Calculated properties

## hexagonal La2Cu2GeZn (space group P-6m2)
SG4 results
ΔEf: -0.42 eV/atom

## tetragonal CsBe4P3 (space group P4/mmm)
PBEsol+D3 results
calculated Eg: 1.01 eV